Computed values

With transition-state theory on HSE06-D3(BJ)//r2SCAN+rVV10, we obtain for the ligand transfer F* + SiFCl3 → Cl* + SiF2Cl2, which hands Cl to a top Hf atom (originally bonded to 5 F and 3 O) on fluorine-terminated m-HfO2(-111) with a F surface density of 18.3 nm⁻² (1.31 nm² cell) (remark: r2SCAN+rVV10 missed its lab check on barriers; the barrier may be largely the molecule's release from another site; the products lie above the transition state; the starting site has a lower form; the surface is metastable, as it has a lower form) a log10 of the rate of crossing the barrier in s⁻¹ (from the gas at 1 Torr, per free site, 150 °C) of -7.0, a log10 of the rate of crossing the barrier in s⁻¹ (from the gas at 1 Torr, per free site, 250 °C) of -5.7, a log10 of the rate of crossing the barrier in s⁻¹ (from the gas at 1 Torr, per free site, 350 °C) of -4.8, a log10 of the rate constant of crossing the barrier in s⁻¹ (from the adsorbed state, 150 °C) of -2.3, a log10 of the rate constant of crossing the barrier in s⁻¹ (from the adsorbed state, 250 °C) of 0.4 and a log10 of the rate constant of crossing the barrier in s⁻¹ (from the adsorbed state, 350 °C) of 2.2.
With LAK on r2SCAN geometries, we obtain for a Zn atom (bonded to 4 O; 2.65 Å from the defect) at interstitial H (charge -1; as a hydroxyl; nearest metals Zn at 2.3 Å, Zn at 2.4 Å, Ga at 2.5 Å, Ga at 2.6 Å and Zn at 2.7 Å) in amorphous multicomponent oxide with In, Ga and Zn cations in a mole ratio of 2:3:1 (remark: such values missed their lab check; a learned potential made the glass; metals trap two of the electrons, and in HSE06 such forms are almost never as stable as charge +1) a quadrupole coupling C_Q of ⁶⁷Zn of -11.8 MHz.
With PBE0-D3(BJ)/SMD//B3LYP-D4, we obtain for HF-mediated Ge–Si bond scission in the SiGe model cluster GeH2(SiH3)-SiH3 in water (no further explicit waters, etchant at 1 mol/L, direct path with no adduct) (remark: this method missed its lab check; the change with temperature is unreliable; ωB97M-V's barriers for Ge and SiGe are far above those from measured etch rates) a log10 of the Eyring rate per bond in s⁻¹ (80 °C, 1 mol/L of etchant) of -17.2.
With r2SCAN+rVV10, we obtain for the band of the O-H stretch of OH bonded to Si (mixed with the O-H stretch of weakly hydrogen-bonded OH bonded to Si; the lower in wavenumber of 2 such; one mode per cell) at the reacting site before the step La-O-H* + HfCl4 → La-O-HfCl3* + HCl (earlier: LaCp3 binds at O-H and loses Cp as CpH, then H2O replaces the grafted group's Cp with OH, releasing CpH (twice)) on α-cristobalite SiO2(101) with 4.9 single silanols per nm² (1.6 nm² cell) (remark: not checked against measurements; other bonds also changed, which the equation doesn't show) an infrared intensity (per cell, field normal to the surface) of 0.6 km/mol.
With HSE06, we obtain for Zn_Si defect near the interface between amorphous SiO2 and the amorphous InGaZnO4 beneath it (2.1 Å into the amorphous SiO2 from interface 2, at a site bonded to 4 O) (remark: one site in one model; shallow levels aren't counted; includes a wider rearrangement of the stack) a stable charge with the Fermi level at the VBM of amorphous InGaZnO4 of 0.00 e and a stable charge with the Fermi level at the CBM of amorphous InGaZnO4 of -2 e.
Calculations on the gas-phase reaction MoOCl3F + HF → MoOCl2F2 + HCl with ωB97M-V//ωB97X-D3(BJ) yield a Eckart tunneling factor at the highest transition state (100 °C) of 1.2, a Eckart tunneling factor at the highest transition state (200 °C) of 1.1, a Eckart tunneling factor at the highest transition state (300 °C) of 1.1 and a Eckart tunneling factor at the highest transition state (400 °C) of 1.1.
With harmonic transition-state theory on optB88-vdW//rev-vdW-DF2, we obtain for the reaction Rh(CH2CHCHCH2)(Cp)* → Rh(CH2CHCCH2)(Cp)* + H* on Rh(111) precovered with 12.7 H per nm² (1.57 nm² cell) (remark: the same calculation in rev-vdW-DF2 missed its lab check on clean surfaces' barriers; an adsorbate's ring lies on the surface, and has nearly left its metal; an adsorbed state may be short-lived; the barrier may be too high, as the path starts above the reactants' lowest state; may be too fast, as any rise to the separated fragments isn't counted) a log10 of the forward rate constant in s⁻¹ (200 °C) of -3.4, a log10 of the forward rate constant in s⁻¹ (300 °C) of -0.5 and a log10 of the forward rate constant in s⁻¹ (400 °C) of 1.5.
Calculations on the etch step (*N)2(*NH)SiF + HF(g) → (*N)(*NH)SiF2 + *NH (HF breaking the Si-N back bond (to *N)) on amorphous Si3N4 with 4.3 NH2 and 4.3 NH per nm² (at the Si that starts bonded to F at 1.61, N at 1.70, N at 1.78 and N at 1.82 Å, whose 1.78 Å bond breaks, 1.16 nm² cell) with r2SCAN+rVV10 (remark: one patch of a glass that a learned potential made; one site of one small amorphous model; the surface is metastable, as it has a lower form) yield a highest occupied level of the slab (before the step, relative to vacuum) of -4.75 eV and a lowest unoccupied level of the slab (before the step, relative to vacuum) of -0.89 eV.
Calculations on an extra Rh atom in amorphous Nb2O5 (charge 0, mean over cells' lowest sites) with r²SCAN (remark: a learned potential made the glass; an electronic state is unsure) yield a Bader charge of Rh of 0.49 e and a net spin moment of 1 μB.
With harmonic transition-state theory on r2SCAN+rVV10//rev-vdW-DF2, we obtain for the reaction Ru(cyclo[CCHCHCHCH])(CH3)(CO)2* → Ru(CH3)(CO)2* + cyclo[CCHCHCHCH]* on Ru(0001) (remark: the same calculation in rev-vdW-DF2 missed its lab check on barriers; a ligand is bound by another atom than usual; an adsorbate's ring lies on the surface, and has nearly left its metal) a log10 of the forward rate constant in s⁻¹ (200 °C) of 2.2, a log10 of the forward rate constant in s⁻¹ (300 °C) of 4.0 and a log10 of the forward rate constant in s⁻¹ (400 °C) of 5.4.
With PBE0-D3(BJ)/SMD//B3LYP-D4 with 12 explicit outer waters, we obtain for the reaction [TaO(OH)3(H2O)2] + C6H6O3 ⇌ [Ta(C6H5O3)(OH)4] + 2 H2O in aqueous solution (ligand, in any protonation state: maltolate) (remark: not checked against measurements, and ωB97M-V/SMD's mean absolute error on binding constants is 2.5 log units) a log10 of the equilibrium constant at 25 °C of 8.2.
With HSE06 on r2SCAN geometries, we obtain for an O atom (bonded to 4 Zn; 2.61 Å from the defect) at an O vacancy with one H 2.3 Å away (charge -1; as H on metal; the missing O was bonded to 1 In and 4 Zn; the metals nearest to the vacant site are Zn at 1.5 Å, Zn at 1.7 Å, Zn at 2.0 Å, Zn at 2.4 Å and In at 2.4 Å) in amorphous In-Zn mixed oxide with a molar In-to-Zn ratio of 1:5 (remark: such values missed their lab check; a learned potential made the glass; it may ionize in a larger cell; metals trap two of the electrons, and in HSE06 such forms are almost never as stable as charge +1) a quadrupole coupling C_Q of ¹⁷O of -2.96 MHz.
With ωB97X-D3(BJ), we obtain for the gas-phase insertion Ti(N(CH3)2)2Cl2 + SiF2 → Ti(N(CH3)2)2(SiClF2)Cl a Hirshfeld charge on the Ti in the product of 0.39 e and a Hirshfeld charge on the Si in the product of 0.32 e.
Calculations on SiGe etching by aqueous HF2⁻ plus NH4⁺ (cluster SiH2(OH)-GeH3, Si-Ge bond broken) (3 further explicit waters, etchant at 1 mol/L, its parts already together, associative path) with ωB97M-V/SMD//B3LYP-D4 (remark: this method missed its lab check) yield a Gibbs energy of the reactant complex relative to the separated reactants (25 °C) of 21.7 kJ/mol, a Gibbs energy of the first transition state relative to the separated reactants (Si-F forms and 2 H transfers, 25 °C) of 57.3 kJ/mol, a Gibbs energy of the first intermediate relative to the separated reactants (adduct, 25 °C) of 38.3 kJ/mol, a Gibbs energy of the second transition state relative to the separated reactants (Si-Ge breaks, 25 °C) of 47.6 kJ/mol, a Gibbs energy of the second intermediate relative to the separated reactants (with the bond broken and a new group on the center, 25 °C) of 36.7 kJ/mol and a Gibbs energy of the third transition state relative to the separated reactants (3 H transfers, 25 °C) of 42.7 kJ/mol.
With HSE06 + transition-state theory with r2SCAN prefactors, we obtain for interstitial H in amorphous In-Ge oxide (In:Ge = 5:1) (155-atom sample no. 3) (remark: a learned potential made the glass; the activation energy is too high, to judge by measurements on In-Ga-Zn oxides) a log10 of the defect's diffusivity in cm²/s (charge +1, at 100 °C) of -17.4, a log10 of the defect's diffusivity in cm²/s (charge +1, at 200 °C) of -13.9, a log10 of the defect's diffusivity in cm²/s (charge +1, at 300 °C) of -11.7 and a log10 of the defect's diffusivity in cm²/s (charge +1, at 400 °C) of -10.1.
Calculations on the etch step F(g) → F (on the site's own C), with the surface's C-C parted (the first reaction of F• near the C-C back bond of (*C)2(*CF)CF) on F-terminated diamond(100)-(2×1) with one F per dimer atom (1.01 nm² cell) with r2SCAN+rVV10 yield a length of the new C-F bond in the product of 1.35 Å.